LDA+U predicts that the (100) Cu2CoO3 surface (No. 59) (thickness t = 5.7 Å) (remark: not the ground state; doubtful: it includes the strain energy of another functional's geometry) has a surface energy of 1.84 J m-2.
r2SCAN+rVV10 predicts that the (010) WGeSi surface (No. 63) (thickness t = 12.1 Å) has a density of states N(E) averaged over approximately EF ± 0.2 eV of 0.433 states/eV per atom.